According to r2SCAN+rVV10, AuAsS (Pca21) has a shortest As–S distance of 2.27 angstrom and a shortest Au–S distance of 2.44 angstrom.
According to DFT (r2SCAN), Sn2ZnBeAs4 (I-4) has a shortest Be–As distance of 2.28 angstrom, a shortest Zn–As distance of 2.45 angstrom and a shortest Sn–As distance of 2.61 angstrom.
At the DFT (r2SCAN) level, BaGd2O4 (Pnma) shows a shortest Gd–O distance of 2.28 angstrom and a shortest Ba–O distance of 2.73 angstrom.
According to r2SCAN+rVV10, GeS2 (P42/nmc) has a shortest Ge–S distance of 2.24 angstrom.
According to r2SCAN+rVV10, ordered Mg0.75Zn0.25Se (P-43m) has a shortest Zn–Se distance of 2.47 angstrom and a shortest Mg–Se distance of 2.56 angstrom.
According to DFT (r2SCAN), Co3YO6 (C2/m) has a shortest Co–O distance of 1.91 angstrom and a shortest Y–O distance of 2.27 angstrom.
According to DFT (r2SCAN), ZnMg2SeS2 (Cmc21) has a shortest Zn–S distance of 2.35 angstrom, a shortest Mg–S distance of 2.45 angstrom and a shortest Zn–Se distance of 2.46 angstrom.
According to r2SCAN+rVV10, ScBi2 (I4/mmm) has a nearest-neighbour spacing d(Bi–Bi) of 3.07 angstrom and a shortest Sc–Bi distance of 3.15 angstrom.